## O diffusion along the Σ7 (111) twist grain boundary in fcc Cu
r2SCAN results
remark: this method missed its lab check
segregation energy from its most stable site in bulk Cu (negative if bound): -0.78 eV